{"formula": "BaTiO3-based perovskite alloy with 6 Nd on the Ba sublattice and 6 Al on the Ti sublattice per 8 formula units", "case": "disorder modeled by one quasirandom supercell at zero stress", "xc": "DFT (PBEsol)", "remark": "not checked against measurements", "excess energy over a mechanical mixture of 0.25 perovskite BaTiO3 and 0.75 perovskite NdAlO3 [meV per formula unit]": 149.3}
{"formula": "hydroxylated α-cristobalite SiO2(101) (single silanols, 4.9 OH/nm²)", "case": "reaction La-O-H* + LaCp3 → La-O-La(C5H5)2* + CpH (next cycle's ligand exchange; following O-H* + LaCp3 → O-La(C5H5)2* + CpH and then O-La(C5H5)2* + H2O → O-La(C5H5)(OH)* + CpH and then O-La(C5H5)(OH)* + H2O → O-La(OH)2* + CpH; the grafted La is bonded to two O and two OH of the surface), in-plane supercell area of 1.63 nm²", "xc": "r2SCAN+rVV10", "remark": "the reference surface relaxed to a lower form; the starting fragment isn't quite the equation's", "highest occupied level of the slab relative to the vacuum level before the reaction [eV]": -6.90, "lowest unoccupied energy level of the starting slab with respect to vacuum [eV]": -1.28, "surface-normal dipole of the simulation cell at the TS minus that of the surface before reaction (positive outwards) [e Å]": -0.34}
{"formula": "H-terminated Ge(110) (one H per surface Ge atom)", "case": "etch step (*Ge)(*GeH)2Ge(OCH3) + HCl(g) → (*Ge)(*GeH)GeCl(OCH3) + *GeH2 (HCl breaking the Ge-Ge chain bond), simulation cell of 1.36 nm²", "xc": "r2SCAN+rVV10", "out-of-plane dipole change per cell at the transition state (relative to the surface before reaction, positive outwards) [e Å]": -0.54, "net charge on the reacting Cl atom at the transition state from Hirshfeld population analysis [e]": -0.29, "net charge on the reacting H atom at the transition state from Hirshfeld population analysis [e]": -0.04, "μ⊥(products adsorbed) − μ⊥(initial surface) per cell, positive toward the vacuum [e Å]": -0.15}
{"formula": "w-aluminium nitride", "case": "Hf-vacancy pair (Hf(Al)–V(Al)), charge +1, spin 3/2, about Cs symmetry, nucleus: N with 3 Al at 1.87 to 1.89 Å, with the most spin, mean of 2 alike", "xc": "r2SCAN on HSE06 geometries", "remark": "the ground state is unsure; in a test radical the isotropic part was over 25% off the all-electron value", "isotropic hyperfine parameter A_iso of ¹⁴N [MHz]": 16.9, "¹⁴N anisotropic hyperfine constant b (A∥ = a + 2b) [MHz]": 12.3}
{"formula": "Ge-Si hydrolysis step in acidic wet etching of SiGe (modeled by the Ge(SiH3)3-SiH3 cluster) with aqueous H3O⁺", "case": "dissociative reaction path, 1 M etchant, 3 added explicit waters", "xc": "LC-ωPBE-D3(BJ)/SMD//B3LYP-D4", "remark": "this method missed its lab check; the change with temperature is unreliable; ωB97M-V's barriers for Ge and SiGe are far above those from measured etch rates", "log₁₀(k_TST/s⁻¹) per bond (80 °C, [etchant] = 1 M)": -20.6, "log₁₀(k_TST/s⁻¹) per bond (160 °C, [etchant] = 1 M)": -15.9}
{"formula": "Si(111):F with one F on every top-layer Si atom, plus 1.7 adsorbed F per nm²", "case": "removal of one surface atom as SiF4(g), surface area of 1.15 nm² per cell", "xc": "HSE06//r2SCAN+rVV10", "remark": "not checked against measurements; a rebuilt layer, which a real surface needn't reach; an upper bound", "removal energy of the most easily removed site found, with surface species providing any ligands [eV]": 1.41}
{"formula": "Ga-vacancy defect near the interface of a pseudomorphically strained Al0.5Ga0.5N epilayer on GaN(0001)", "case": "1.0 Å inside Al0.5Ga0.5N, measured from interface 2 with the N-polar (000-1) face of GaN, bonded to 4 N", "xc": "DFT (r2SCAN)", "remark": "one site in one model; one charge is only metastable; a broken-symmetry spin state; the same calculation in HSE06 missed its lab check", "thermodynamic charge transition level ε(+1/0) referenced to the GaN valence band maximum [eV]": -0.06}
{"formula": "β-Ga2O3", "sg": "C2/m", "case": "S on O's site next to a vacancy of Ga, on the Ga site with 4 O neighbours at a mean 1.84 Å and the O site with 3 Ga neighbours at a mean 1.87 Å, net spin 1 μB at charge 0 and 0 μB at charge -1", "xc": "HISS", "remark": "the same atoms are lower as another defect; the host also self-traps holes; such values missed their lab check", "photoluminescence linewidth at 0 K for recombination of a valence-band hole with the defect in charge state -1 [eV]": 0.51}
{"formula": "alpha-gallium(III) nitride", "case": "Cd-Li pair (Cd(Ga)–Li(i)), charge +1, spin 1/2, about Cs symmetry, nucleus: Ga with 4 N at 1.94 Å, 1.94 Å from the atom with the most spin, mean of 2 alike", "xc": "PBEsol on HSE06 geometries", "remark": "the isotropic part lacks core polarization", "isotropic hyperfine parameter a(⁶⁹Ga) [MHz]": -41.9, "b(⁶⁹Ga) (axial hf term, A∥ = a + 2b) [MHz]": 2.23}
{"formula": "monoclinic hafnium dioxide", "case": "Lu-Nb pair (Lu(Hf)–Nb(Hf)), charge +1, spin 1/2, about C1 symmetry, nucleus: Nb with 7 O at 1.89 to 2.25 Å, part of the defect, 3.7 Å from the atom with the most spin", "xc": "hybrid DFT (HSE06)", "remark": "transition-metal guests' couplings missed their lab check", "⁹³Nb isotropic hyperfine coupling constant [MHz]": -1.92, "anisotropic hyperfine constant b of ⁹³Nb (A∥ = a + 2b) [MHz]": 0.36}
{"formula": "NiO(100) at zero adsorbate coverage", "case": "reaction Ni* + ZrCl4(g) → [1 Zr in Ni's place, with 2 Cl adsorbed]* + NiCl2(g) at a top Ni atom (originally bonded to 5 O), surface area of 1.38 nm² per cell", "xc": "ωB97M-V//r2SCAN+rVV10", "remark": "not checked against measurements", "ΔE of the conversion reaction [eV]": -1.69}
{"formula": "Ga_Al defect near the interface between amorphous Al2O3 and the amorphous In3GaZn2O8 beneath it", "case": "4.4 Å into the amorphous Al2O3 from interface 2, at a site bonded to 5 O, Fermi level at the VBM of amorphous In3GaZn2O8, against α-Ga and fcc Al", "xc": "HISS", "remark": "one site in one model; a hybrid's energy for a metal is a doubtful reference; not checked against measurements", "formation energy of the defect with charge q = 0 [eV]": 3.11}
{"formula": "vanadium disilicide (VSi2)", "sg": "No. 180", "case": "helium trapped by the vanadium vacancy, helium with 10 Si and 4 V in its coordination shell", "xc": "DFT (r2SCAN)", "remark": "not checked against measurements", "Eb of interstitial He to the vacancy (no ZPE, Eb > 0 for attraction) [eV]": 3.76, "ZPE-corrected binding energy of interstitial helium to the vacancy (positive for attraction) [eV]": 3.77}
{"formula": "the reaction Ti(CH3NCH2)(N(CH3)2)* → Ti(N(CH3)2)* + CH3NCH2* on Si/Ti-terminated Ti5Si3(0001)", "xc": "RPBE//rev-vdW-DF2", "remark": "this method puts whole depositions too far uphill; the program warned about an electronic state", "reaction energy E_rxn, non-interacting separate adsorbates [eV]": 0.64}
{"formula": "hexagonal 4H-SiC(11-20), initially bare, with H adsorbed at 11.2 per nm²", "case": "surface area of 1.07 nm² per cell", "xc": "r2SCAN+rVV10", "nbb,broken per simulation cell": 0}
{"formula": "monoclinic HfO2(001) on amorphous SiO2", "case": "O atom (bonded to 3 Si at 1.79 to 1.84 Å; 3.9 Å from the defect's centre; 4.8 Å into the amorphous SiO2 from the other interface) at an O vacancy (charge +2; 6.2 Å into the amorphous SiO2 from the interface) in a stack", "xc": "PBEsol ΔSCF on HSE06 geometries", "remark": "atoms' shifts narrowly missed their lab check; one small model of the interface; includes a wider rearrangement of the stack; not converged with the cell's size", "O 1s core-level shift relative to the same atom in the defect-free structure [eV]": 2.32, "O 1s core-level shift in the initial-state approximation, with respect to the same atom in the absence of the defect [eV]": 2.70, "final-state relaxation contribution to the O 1s BE shift vs. the same atom with no defect [eV]": -0.38}
{"formula": "In on free-standing pristine 1L 1H-WSe2 under +2% biaxial strain (tensile)", "xc": "RPBE on r2SCAN+rVV10 geometries", "remark": "not checked against measurements", "through-sheet diffusion barrier from where the atom lands [eV]": 4.85}
{"formula": "WSi2", "sg": "I4/mmm", "case": "Fe migration by the vacancy mechanism, on W's site, paired with a vacancy of W", "xc": "PBEsol on r2SCAN geometries", "remark": "not checked against measurements; may not be converged with the cell's size", "solute–vacancy binding energy (positive = attractive) [eV]": 0.14}
{"formula": "amorphous In-Ga oxide (In:Ga = 1:2)", "case": "O atom (bonded to 1 In and 2 Ga; 3.29 Å from the defect) at an O vacancy (charge +2; the missing O was bonded to 3 Ga; nearest metals Ga at 2.1 Å, Ga at 2.4 Å, Ga at 2.5 Å, In at 3.2 Å and Ga at 3.3 Å)", "xc": "HSE06 on r2SCAN geometries", "remark": "such values missed their lab check; a learned potential made the glass", "¹⁷O QCC (C_Q) [MHz]": 5.55}
{"formula": "the gas-phase dissociative ionization e⁻ + CoCp(N2) → CoCp + N2⁺ + 2 e⁻", "xc": "CCSD(T)//ωB97X-D3(BJ)", "remark": "not checked against measurements; some of this molecule's thresholds have a large triples correction", "thermodynamic threshold energy at 0 K [eV]": 16.63}
{"formula": "SiH3(NMe2) adsorbed on bare anatase TiO2(001)", "case": "coverage 0.78 per nm², intact", "xc": "RPBE-D3//r2SCAN+rVV10", "remark": "not checked against measurements; the real surface's reconstruction is left out; the surface is metastable, as it has a lower form", "E_ads (negative for stable adsorption) [eV]": -1.80}
{"formula": "clean Co(0001) surface", "case": "W atom (in Cl3OW; bonded to O and 3 Cl, and to 3 Co of the surface) of reacted WOCl4 (split into Cl3OW (on Co) and Cl (on Co)), at a coverage of 1.19/nm²", "xc": "r2SCAN ΔSCF on r2SCAN+rVV10 geometries", "remark": "its lab check passed, but had no case like this; its calibration, in a metal, may not carry over; other products may be lower; less sure for a transition metal in a compound", "W 4f7/2 core-level binding energy relative to EF (calibrated against one experimental peak) [eV]": 32.55}
{"formula": "BP (F-43m) with Ge on 3.12% of the B sites (1.3×10²¹ cm⁻³)", "case": "periodic array of neutral dopants, at the undoped r2SCAN lattice, no spin-orbit coupling", "xc": "HSE06 on r2SCAN geometries", "remark": "not checked against measurements", "number of free electrons per dopant atom": 1, "calculated undoped host band gap [eV]": 1.963}
{"formula": "baddeleyite (zirconium oxide)", "case": "Al-La pair (Al(Zr)–La(Zr)), charge state -2", "xc": "DFT (r2SCAN)", "remark": "such values missed their lab check, which had only other elements", "Zr 3d initial-state CLS (binding-energy scale, perfect-crystal reference) of one atom at a distance of 2.9 Å from the defect centre [eV]": -0.68, "Zr 3d initial-state CLS (binding-energy scale, perfect-crystal reference) of one atom at a distance of 3.0 Å from the defect centre [eV]": -0.39}